Within strained cells' levels (r2SCAN, without spin-orbit coupling), defect chalcopyrite HgGa₂S₄ is found to have an electrons' deformation potential of 4.4 eV.
Within strained cells' levels (r2SCAN, without spin-orbit coupling), AgZn₂InTe₄ (I-4, No. 82) (temperature: 900, bands: hse06, carriers: electrons, doping: 19) is found to have an electrons' deformation potential of 5.4 eV.
Cu₃VSe₄ (P-43m, No. 215) was studied in strained cells' levels (r2SCAN, without spin-orbit coupling), where its electrons' deformation potential equals 1.7 eV.
Within strained cells' levels (r2SCAN, without spin-orbit coupling), LaF₃ (P6₃/mmc, No. 194) is found to have an electrons' deformation potential of 6.2 eV.
Ba₃SrMo₄O₁₆ (P-4, No. 81) (temperature: 900, bands: hse06, carriers: electrons, doping: 19) was studied in strained cells' levels (r2SCAN, without spin-orbit coupling), where its electrons' deformation potential equals 0.9 eV.
Rb₂As₃ (Fmmm, No. 69) was studied in strained cells' levels (r2SCAN, without spin-orbit coupling), where its electrons' deformation potential equals 1.3 eV.
CaCu₂O₄ (I4₁/a, No. 88) was studied in strained cells' levels (r2SCAN, without spin-orbit coupling), where its electrons' deformation potential equals 1.5 eV.
Within strained cells' levels (r2SCAN, without spin-orbit coupling), Sr₂Sn (Pnma, No. 62) is found to have an electrons' deformation potential of 2.3 eV.
Within strained cells' levels (r2SCAN, without spin-orbit coupling), Y₂ScN₃ (P-3m1, No. 164) (temperature: 300, bands: hse06, carriers: electrons, doping: 19) is found to have an electrons' deformation potential of 5.1 eV.
SrBi2O6 (P-31m) was studied in strained cells' levels (r2SCAN, without spin-orbit coupling), where its electrons' deformation potential equals 4.3 eV.
BiSb₃Te₆ (R3m, No. 160) (temperature: 600, bands: hse06, carriers: electrons, doping: 19) was studied in strained cells' levels (r2SCAN, without spin-orbit coupling), where its electrons' deformation potential equals 3.1 eV.
Within strained cells' levels (r2SCAN, without spin-orbit coupling), Ag₂MgSnS₄ (P-42m, No. 111) is found to have an electrons' deformation potential of 3.2 eV.